Calculated properties

MgGeTeO6 (P312, #149), in the CdGeTeO6 lattice
functional: HSE06
computed band gap Eg: 4.23 eV

Ge6SnSe8 (R-3, #148)
functional: BEEF-vdW
average electron effective mass: 0.77 m_0

KLiCrO4 (I-4, #82), under biaxial strain of +1% in the (001) plane
functional: MGGAC
computed band gap Eg: 3.49 eV

K2AgMnBr6 (C2/m), spins ferromagnetic
functional: LAK
computed band gap Eg: 0.00 eV

C18H16O4S2 (P2_1/c, #14), at p = 2 GPa
functional: optB86b-vdW
computed band gap Eg: 2.61 eV

HfSn2SiO8 (Pmmn, #59)
functional: HSE06
remark: doubtful: a label or description may not fit the structure that was computed
total energy with respect to the Immm-ordered phase: -18.62 meV per atom

Sc2PSb (P6_3/mmc, #194)
functional: HISS+SOC
computed band gap Eg: 0.00 eV

Cs2K4I5Br (Amm2), +1.8% shear strain between [001] and [010]
functional: HISS+SOC
computed min. direct gap: 4.833 eV
hole eff. mass (directional harmonic avg.): 1.018 m_0
strain-induced change in total energy: 0.080 meV per atom
τ: 0.051 GPa

Pb2Hg2SeTe3 (P-4m2, #115)
functional: r2SCAN
hole eff. mass (directional harmonic avg.): 0.439 m_0

FeCo3Pt (P2_1/m, #11), under biaxial strain of +1.5% in the (001) plane
functional: r2SCAN
near-Fermi-level density of states (DOS, window half-width ≈ 0.2 eV): 0.724 states/eV per atom
spin polarisation near the Fermi level: -57.77 %
maximum site-projected spin moment: 2.999 μB

Nb4MoGe3 (I4/mcm, #140)
functional: PBEsol
lowest zone-center optical phonon frequency (negative if imaginary): 94.91 1/cm

BaVO3 (P2_1/m, #11)
functional: PBEsol+DMFT
largest long-lived d-shell local moment in the paramagnetic state: 0.996 μB
largest instantaneous d-electron local moment: 1.585 μB

LaAu2SbAs (P4/nmm, #129)
functional: TASK
near-Fermi-level density of states (DOS, window half-width ≈ 0.2 eV): 0.285 states/eV per atom

Mg2Pb3Se3S2 (Imm2, #44), -1.5% [100] uniaxial strain
functional: r2SCAN
average electron effective mass: 0.30 m_0

CsK3S2 (P-4m2, #115)
functional: DD-r2SCANH
computed min. direct gap: 4.341 eV

La8AsP3Sb4 (I4/mmm, #139)
functional: r2SCAN
cell volume per atom: 32.0 Å³/atom

Pt3Au8 (C2/m, #12)
functional: EAM (force field)
shear modulus (VRH average): 30.08 GPa
VRH Young's modulus: 85.67 GPa
Voigt-Reuss-Hill Poisson ratio ν_VRH: 0.424
polycrystalline longitudinal sound velocity: 3.376 km/s
isotropic aggregate VS: 1.227 km/s
elastic Debye temperature θD: 163.5 K

Zr4C2SO (R-3m)
functional: SG4
cell volume per atom: 13.7 Å³/atom

In5AlP5Sb (Pmm2), +2% uniaxial strain along [100], other dimensions held
functional: HSE06
computed min. direct gap: 0.784 eV

rock salt yttrium nitride, -0.75% [001] uniaxial strain
functional: TM
strain-induced change in total energy: 0.883 meV per atom
uniaxial stress (+ tensile, − compressive): -2.438 GPa

Ti7Ru (I4/mmm, #139)
functional: HSE06
computed band gap Eg: 0.00 eV

Mo2Ru7Co3 (Pm, #6)
functional: SevenNet-0 (machine-learned potential)
remark: without LO-TO splitting
ω_max(Γ): 258 1/cm

Mg2V3O8 (C2/m, #12)
functional: vdW-DF2
maximum site-projected spin moment: 0.894 μB

tetragonal La2CoO4 (I4/mmm, #139)
functional: PBEsol+DMFT
largest long-lived d-shell local moment in the paramagnetic state: 2.770 μB
largest instantaneous d-electron local moment: 2.818 μB